Ti substituting for Al at the Σ3 (112)[1-10] symmetric tilt grain boundary in CsCl-type RuAl, solute concentration per unit boundary area: 1.15 nm⁻² by RPBE (remark: not checked against measurements) -> most-stable-site segregation energy, bulk RuAl same-site reference, negative when bound -0.10 eV